intermetallic MoAl3 (Immm) by r2SCAN => net magnetic moment 0.0 μB per atom
Zn8TeSe2S5 (P1) by r2SCAN => density 4.71 g/cm³, energy above competing phases 27 meV/atom, cohesive energy 2.99 eV/atom
monoclinic dicopper tin trisulfide (010) on top of α-CaF2 (110) by r2SCAN+rVV10 with HSE06 band edges => valence offset (film less substrate) 5.26 eV, conduction offset (film less substrate) -3.63 eV
cubic indium phosphide (110) on silicon carbide (110) (F-43m) by r2SCAN+rVV10 => work of separation 1.87 J/m², shortest distance across 2.24 Å, interface dipole -0.375 eV
yttrium monosilicide contact to beryllium telluride (001) by r2SCAN => interface energy -0.103 J/m²
Ge0.875Sn0.125/Si0.1875Ge0.75Sn0.0625 heterojunction (substrate: Ge0.9Sn0.1(001)) by HSE06+SOC => electron barrier from the first layer into the second 0.234 eV, hole barrier from the first layer into the second 0.167 eV, calculated first layer's gap 0.280 eV, calculated second layer's gap 0.681 eV
cubic lead sulfide (100) on cubic chromium nitride (100) by r2SCAN+rVV10 => work of separation 1.01 J/m², shortest distance across 2.70 Å, interface dipole -0.609 eV
In0.8125Ga0.1875As/In0.5625Al0.4375As heterojunction (substrate: In0.875Al0.125As(001)) by HSE06+SOC => electron barrier from the first layer into the second 0.530 eV, hole barrier from the first layer into the second 0.162 eV, calculated first layer's gap 0.351 eV, calculated second layer's gap 1.04 eV
intermetallic TaNiAl (Cmcm), partner: sapphire(0001) by r2SCAN => work of adhesion to sapphire(0001) by r2SCAN 2.46 J/m²
cubic strontium fluoride (111) on indium monoselenide (0001) (P63/mmc), coincidence cell 2 by r2SCAN+rVV10 => work of separation 0.205 J/m², shortest distance across 3.01 Å, interface dipole 0.102 eV
cubic potassium chloride (100) on defect chalcopyrite zinc indium telluride (001), coincidence cell 2 by r2SCAN+rVV10 => work of separation 0.326 J/m², shortest distance across 2.82 Å, interface dipole -1.92 eV
cubic yttrium oxide (110) on t-ZrO2 (100) by r2SCAN+rVV10 => work of separation 3.07 J/m², shortest distance across 2.09 Å, interface dipole -1.25 eV
cadmium selenide/CdS0.625Te0.375 heterojunction (substrate: ZnTe(001)) by HSE06+SOC => electron barrier from the first layer into the second 0.212 eV, hole barrier from the first layer into the second -0.309 eV, calculated first layer's gap 1.38 eV, calculated second layer's gap 1.28 eV
orthorhombic SrGd2O4 (101) on top of t-HfO2 (100), coincidence cell 3 by r2SCAN+rVV10 with HSE06 band edges (remark: 4f levels left out) => valence offset (film less substrate) -0.724 eV, conduction offset (film less substrate) -1.94 eV
iron cobalt boride (Fe2CoB2) (P4/mbm) by r2SCAN => density 7.36 g/cm³, cohesive energy 5.52 eV/atom, states at Fermi level 0.511 per eV per atom
Zn0.9375Mg0.0625Se/AlAs0.25P0.75 heterojunction (substrate: GaAs0.4375P0.5625(110)) by HSE06+SOC => hole barrier from the first layer into the second -0.110 eV, calculated first layer's gap 2.37 eV, calculated second layer's gap 2.11 eV
cubic Laves phase PrMg2 (100) on cubic strontium sulfide (100) by r2SCAN+rVV10 (remark: this method failed a lab check: work of separation) => work of separation 0.992 J/m²
hexagonal ruthenium (10-11) on t-HfO2 (001), coincidence cell 2 by r2SCAN+rVV10 (remark: this method failed a lab check: work of separation) => work of separation 1.70 J/m²
Hg0.6875Zn0.25Cd0.0625Te/Hg0.375Cd0.625Se0.5625Te0.4375 heterojunction (substrate: CdTe(001)) by HSE06+SOC => electron barrier from the first layer into the second -0.0939 eV, hole barrier from the first layer into the second 0.338 eV, calculated first layer's gap 0.172 eV, calculated second layer's gap 0.416 eV
cubic lithium bromide (100) on tetragonal calcium molybdate (101), coincidence cell 3 by r2SCAN+rVV10 => work of separation 0.451 J/m², shortest distance across 1.92 Å, interface dipole 0.714 eV
P63/mmc Nb2GaC(0001) on P63mc GaN(10-10) by r2SCAN+rVV10 with HSE06 band edges (remark: this method failed a lab check: a barrier's change between two metals on one substrate) => electron barrier 1.07 eV, hole barrier 2.13 eV
Fm-3m NaBr(100) on Fm-3m CsF(100) by r2SCAN+rVV10 => work of separation 0.280 J/m², shortest distance across 2.65 Å, interface dipole 2.26 eV
tetragonal magnesium fluoride (110) on orthorhombic MgTe2O5 (110) by r2SCAN+rVV10 => work of separation 0.706 J/m², shortest distance across 1.99 Å, interface dipole 0.0858 eV
pyrite-type palladium diarsenide (110) on cubic indium oxide (110) by r2SCAN+rVV10 => shortest distance across 1.76 Å, interface dipole 0.445 eV
cubic lithium bromide (100) on tetragonal InGaP2 (112) [zincblende (110)], coincidence cell 3 by r2SCAN+rVV10 => work of separation 0.212 J/m², shortest distance across 2.79 Å, interface dipole -0.555 eV
Fm-3m Co2FeSi(110) on Fm-3m HgF2(110) by r2SCAN+rVV10 with HSE06 band edges (remark: this method failed a lab check: a barrier's change between two metals on one substrate) => electron barrier -0.326 eV, hole barrier 2.81 eV
yellow thallium iodide (010) on orthorhombic barium iodide (001) by r2SCAN+rVV10 => work of separation 0.306 J/m², shortest distance across 3.36 Å, interface dipole -0.278 eV
tetragonal HfSiS (001) on tetragonal lanthanum oxychloride (001) by r2SCAN+rVV10 (remark: this method failed a lab check: work of separation) => work of separation 0.231 J/m²
GaAs0.8125P0.1875/In0.1875Al0.8125P heterojunction (substrate: GaAs(001)) by HSE06+SOC => electron barrier from the first layer into the second -0.233 eV, hole barrier from the first layer into the second 0.812 eV, calculated first layer's gap 1.46 eV, calculated second layer's gap 2.04 eV
In0.6875Ga0.3125As/In0.5Ga0.5As heterojunction (substrate: InP(001)) by HSE06+SOC => electron barrier from the first layer into the second 0.124 eV, hole barrier from the first layer into the second 0.0506 eV, calculated first layer's gap 0.477 eV, calculated second layer's gap 0.652 eV
rutile-type iridium oxide (110) on trigonal magnesium chloride (0001) by r2SCAN+rVV10 (remark: this method failed a lab check: work of separation) => work of separation 0.303 J/m²
trigonal magnesium chloride (0001) on tetragonal praseodymium oxyiodide (001) by r2SCAN+rVV10 => work of separation 0.163 J/m², shortest distance across 3.74 Å, interface dipole -0.0301 eV